Simulation summary

## adsorbate-free Pd(111), surface Pd atom (bonded to H and 9 Pd; level with the adsorbate-free surface's top heavy atom; one of 3 alike) beside reacted SiHMe3 (split into C3H9Si (on Pd) and H (on Pd)), adsorbate coverage of 0.95 per nm²
r²SCAN on r²SCAN+rVV10 geometries results
remark: other products may be lower
Pd Bader charge (ground state): 0.00 e
q_Bader(Pd) with the core hole (hole charge included): 0.19 e

## TaN in P-62m, added Pd atom, having taken the site of one N, which it pushed off
DFT-r2SCAN results
Bader charge on Pd: -0.92 e
Pd site moment, m(Pd): 0 μB
trace of the relaxation volume tensor: 20.0 Å³
shortest Pd-N interatomic distance: 2.13 Å
shortest Pd-Ta interatomic distance: 2.32 Å

## Pd_Ti substitutional defect in amorphous Ti38B25N37, site-averaged
DFT-r2SCAN results
remark: a learned potential made the glass
Bader charge on the Pd atom: -0.11 e
Pd Bader volume: 17.4 Å³
m_Pd: 0 μB
minimum interatomic distance to Pd: 2.09 Å